Simulation summary

PBEsol+D3(BJ) gives the (100) surface plane of Ga₂AlAsSb₂ [No. 44] (film thickness 8.6 Å) an electron affinity of 4.22 eV.

PET-OMat-S (machine-learned potential) gives a neutral N antisite on the C site in TiVCN [No. 123] (32-atom supercell, elemental reference states) a formation energy of -1.39 eV.